Compound; Case; Method; Remark; ¹⁷O quadrupolar coupling constant C_Q [MHz]
InGaZnO₄ quenched into the amorphous state at 3 K ps⁻¹; "O atom (bonded to 1 In, 2 Ga and 1 Zn; 2.93 Å from the defect) at an O vacancy holding one H (charge -1; as H on metal; the missing O was bonded to 3 In; nearest metals In at 1.9 Å, In at 1.9 Å, In at 2.0 Å, Zn at 2.9 Å and Ga at 3.5 Å)"; LAK on r2SCAN geometries; "such values missed their lab check; a learned potential made the glass; metals trap two of the electrons, and in HSE06 such forms are almost never as stable as charge +1; includes a lasting rearrangement of the glass"; 3.20